Simulation summary

MS-PBEl predicts that Ag₂ClF₂ (Fddd, No. 70) has a D(E) averaged from about 0.2 eV below to about 0.2 eV above E_F of 0.600 states/eV per atom. PBEsol predicts that a (101̄0)-oriented surface of WRh₃ (P6₃/mmc, No. 194) (9.4-Å-thick slab) has a D(E) averaged from about 0.2 eV below to about 0.2 eV above E_F of 0.977 states/eV per atom. OFR2 gives Hf₃RuCu₂ (P4/mmm, No. 123) a D(E) averaged from about 0.2 eV below to about 0.2 eV above E_F of 0.956 states/eV per atom. optPBE-vdW predicts that a (101̄0)-oriented surface of Ti₃Mo₃Ge₂Si (P6̄2m, No. 189) (12.0-Å-thick slab) has a D(E) averaged from about 0.2 eV below to about 0.2 eV above E_F of 0.822 states/eV per atom. r2SCAN predicts that a (101̄1)-oriented surface of Ta₂W₂Mo (R3̄m, No. 166) (11.3-Å-thick slab) has a D(E) averaged from about 0.2 eV below to about 0.2 eV above E_F of 0.757 states/eV per atom. r2SCAN gives a (101̄0)-oriented surface of Hf₂Zr₃N₄ (P3̄m1, No. 164) (11.1-Å-thick slab) a D(E) averaged from about 0.2 eV below to about 0.2 eV above E_F of 0.515 states/eV per atom. r2SCAN predicts that the (101) surface of SrMnSb2 (P4/nmm) (8.1 Å film) (remark: not the ground state) has a D(E) averaged from about 0.2 eV below to about 0.2 eV above E_F of 0.344 states/eV per atom, a spin polarization near E_F of 56.95 % and a max. atomic spin moment m_s of 3.429 μ_B. HSE06 gives Cr₃Mn₄ (I4/mmm, No. 139) a D(E) averaged from about 0.2 eV below to about 0.2 eV above E_F of 0.698 states/eV per atom. rev-vdW-DF2 gives a sheet of FeCoPBr (Pmm2, No. 25) (4 layers thick) a D(E) averaged from about 0.2 eV below to about 0.2 eV above E_F of 0.696 states/eV per atom. PBEsol gives Hf2IrPd (Cmcm) a D(E) averaged from about 0.2 eV below to about 0.2 eV above E_F of 0.695 states/eV per atom, an isotropic shear modulus μ (Hill approximation) of 45.53 GPa, an E_Hill of 126.0 GPa, a Voigt-Reuss-Hill Poisson ratio ν_VRH of 0.384, a longitudinal sound velocity v_l (polycrystalline) of 3.992 km s⁻¹ and a transverse acoustic velocity v_T in polycrystalline form of 1.733 km s⁻¹. PBEsol gives a (001) film of TiPd2 (about 9 Å thick, with Co for the outermost Pd) a D(E) averaged from about 0.2 eV below to about 0.2 eV above E_F of 0.833 states/eV per atom, a spin polarization near E_F of -15.36 % and a max. atomic spin moment m_s of 0.978 μ_B. PBEsol predicts that Fe₂PtAl₃ (P4/mmm, No. 123) has a D(E) averaged from about 0.2 eV below to about 0.2 eV above E_F of 0.733 states/eV per atom, a spin polarization near E_F of -42.47 %, an isotropic shear modulus μ (Hill approximation) of 86.15 GPa, an E_Hill of 225.4 GPa, a single-crystal elastic constant C11 of 242.6 GPa and a single-crystal elastic constant C12 of 180.7 GPa. PBEsol predicts that a (100)-oriented surface of CrIr (Pmma, No. 51) (10.4-Å-thick slab) has a D(E) averaged from about 0.2 eV below to about 0.2 eV above E_F of 1.066 states/eV per atom. LDA predicts that a (100)-oriented surface of YZnNiGe₂ (I4̄m2, No. 119) (4.0-Å-thick slab) (remark: doubtful) has a D(E) averaged from about 0.2 eV below to about 0.2 eV above E_F of 0.424 states/eV per atom. PBEsol gives a (100)-oriented surface of AuCu₅ (Cmmm, No. 65) (9.2-Å-thick slab) (remark: doubtful: the k-mesh, or the interpolation on it, may be too coarse) a D(E) averaged from about 0.2 eV below to about 0.2 eV above E_F of 0.423 states/eV per atom. r2SCAN+SOC predicts that a (010)-oriented surface of In₄Sn₅ (C2/m, No. 12) (9.6-Å-thick slab) (remark: doubtful) has a D(E) averaged from about 0.2 eV below to about 0.2 eV above E_F of 0.396 states/eV per atom.